1. Si hopping along Si⁴⁺-O-Si⁴⁺ in amorphous SiO2, model A (across 28: Si-O-Si 140°): r2SCAN (CP2K, relaxed) formation energy relative to the atom in crystalline Si 4.54 eV